Computed values

Crystal & Case & Functional & Remark & Result \\
\hline
dissociative attachment process e + XeF$_2$ → F⁻ + XeF in the gas phase & - & B2GP-PLYP-D3(BJ)//ωB97X-D3(BJ) & not checked against measurements & thermochemical threshold energy at 0 K -1.02 eV \\
amorphous InGaZnO$_4$ & H atom (nearest O at 0.974 and 2.12 Å; its O has Zn at 2.06 Å (which has 4 O), Zn at 2.08 Å (5 O), In at 2.23 Å (7 O)) at an O vacancy holding two H (charge +1; as one H on metal and a hydroxyl; the missing O was bonded to 1 In and 2 Ga; nearest metals Ga at 2.0 Å, Ga at 2.2 Å, In at 2.3 Å, Zn at 2.9 Å and Zn at 3.0 Å) & r2SCAN & a learned potential made the glass; it may ionize in a larger cell; this form is never the stable one in HSE06 & net s spin on the atom (in its PAW sphere) -0.002 electrons \\